Calculated properties

| Compound | Symmetry | Method | Result |
|---|---|---|---|
| Mn4CuZnN2 | Amm2 | r2SCAN | quadrupole coupling size (Zn) 14.7 MHz; highest NQR line (Zn) 4.40 MHz; field gradient Vzz (N) 1.33 ×10²¹ V/m²; field gradient's asymmetry (N) 0.16; quadrupole coupling size (N) 0.657 MHz; highest NQR line (N) 0.519 MHz |
| tetragonal CaNi₄Zn₈ | No. 139 | r2SCAN | electrons per atom (filled shells, Ni 3d) 9.1; band centre from the Fermi level (filled shells, Ni 3d) -1.82 eV; electrons per atom (filled shells, Zn 3d) 10; band centre from the Fermi level (filled shells, Zn 3d) -7.52 eV |
| triclinic Cs₄TcSiS₆ | No. 1 | r2SCAN+rVV10 shifted to the HSE06 gap | calculated onset above band gap 0.10 eV; onset of direct absorption at 10 per μm 2.50 eV; direct absorption at 589 nm 1.6 per μm; efficiency of an ideal solar cell 0.5 μm thick by direct absorption 17.1 % |
| monoclinic Ca₃Au₂Si₄ | No. 12 | r2SCAN | formation energy -0.7 eV per atom |
| orthorhombic Fr₃AuCl₂ | No. 71 | r2SCAN+rVV10 | nearest neighbours (Fr–Cl) 3.52 Å; nearest neighbours (Fr–Au) 3.55 Å |
| monoclinic TlBSe₄ | No. 15 | r2SCAN+rVV10 | formation energy -0.2 eV per atom |
| monoclinic Rb₃VO₃S | No. 11 | r2SCAN | quadrupole coupling size (S) 6.77 MHz; highest NQR line (S) 3.39 MHz |
| orthorhombic V₃Co₃Pt₂ | No. 47 | r2SCAN | interband ε2 (3 eV) 23; interband ε2 (5 eV) 7.7 |